Q: What does rVV10 give for ordered MoSe1.5Te0.5 (Pm)?
A: The lowest zone-center optical phonon frequency (negative if imaginary) is 97.37 1/cm.

Task: estimate the PET-OMat-S (machine-learned potential) result for YNiGeSi (Cmcm).
Answer: lowest zone-center optical phonon frequency (negative if imaginary) 69.49 1/cm

Task: estimate the DFT (PBEsol) result for InB2P2As (P3m1).
Answer: lowest zone-center optical phonon frequency (negative if imaginary) 58.32 1/cm

Q: What does PET-OMat-S (machine-learned potential) give for Mg3Gd2Ni2 (Cmmm)?
A: The lowest zone-center optical phonon frequency (negative if imaginary) is 59.33 1/cm.

Q: What does DFT (PBEsol) give for Au2CuSn3 (C2/m)?
A: The lowest zone-center optical phonon frequency (negative if imaginary) is 34.45 1/cm.

Task: estimate the PET-OMat-S (machine-learned potential) result for Ti3VC2N2 (C2/m).
Answer: lowest zone-center optical phonon frequency (negative if imaginary) 164.3 1/cm

Q: What does PET-OMat-S (machine-learned potential) give for Fe8Ir (I4/mmm)?
A: The lowest zone-center optical phonon frequency (negative if imaginary) is 106.7 1/cm.

Q: What does PET-MAD-S 1.6 (machine-learned potential) give for ordered Hf0.25Zr0.5Ti0.25N (P3m1)?
A: The lowest zone-center optical phonon frequency (negative if imaginary) is 100.6 1/cm.